Calculated properties

## V_O–2H complex near the Al2O3/GaN(0001) interface, Al2O3/GaN interface #1 (Ga-polar, (0001)), 2.7 Å on the amorphous Al2O3 side
DFT (r2SCAN) results
remark: one site in one model; includes a wider rearrangement of the stack; a lower structure may be missing; not checked against measurements
E_pass (vs. H2 molecules, EF at GaN midgap, exothermic if negative): 1.29 eV

## Si vacancy with added 3 H near the interface of SiO2 on Si(001) (model 2), distance from interface 1 into the Si: 2.7 Å
hybrid DFT (HSE06) results
remark: one site in one model; includes a wider rearrangement of the stack; not checked against measurements
energy of the passivation reaction with respect to free H2 molecules, for a Fermi level at the center of the Si bandgap (negative values exothermic): -1.91 eV

## C_O with an additional H near the a-SiO2/a-InGaZnO4 interface, model 2, 6.6 Å from interface 1 on the amorphous InGaZnO4 side
HISS results
remark: one site in one model; includes a wider rearrangement of the stack; an unsure charge correction; the passivant doesn't stay bonded at the defect; its depth differs with its charge; not checked against measurements
defect passivation energy, H2 molecule reference, mid-gap Fermi level of amorphous InGaZnO4 (negative = energy released): -1.94 eV

## C substituting for O, with H added, near the a-Al2O3/a-InGaZnO4 interface, 6.3 Å from interface 2 on the amorphous InGaZnO4 side
hybrid DFT (HSE06) results
remark: one site in one model; the defect moves or rebonds away from this site; an unsure charge correction; its depth differs with its charge; the passivant doesn't stay bonded at the defect; not checked against measurements
defect passivation energy, H2 molecule reference, mid-gap Fermi level of amorphous InGaZnO4 (negative = energy released): -1.26 eV

## Ge on Si's site with added H near the interface of nitrided SiO2 on the polar faces of 4H-SiC, interface 1 of nitrided SiO2 on Si-face 4H-SiC (0001), 3.2 Å into the 4H-SiC
DFT (r2SCAN) results
remark: one site in one model; not checked against measurements
reaction energy ΔE for passivation with H2 molecules as the atom reservoir (ΔE < 0 if exothermic, EF at midgap in 4H-SiC): 1.81 eV

## N on Si's site with added H near the interface of pseudomorphic Si0.75Ge0.25 on Si(001), distance from interface 1 into the Si: 0.3 Å
hybrid DFT (HSE06) results
remark: one site in one model; not checked against measurements
E_pass (vs. H2 molecules, EF at Si0.75Ge0.25 midgap, exothermic if negative): -0.68 eV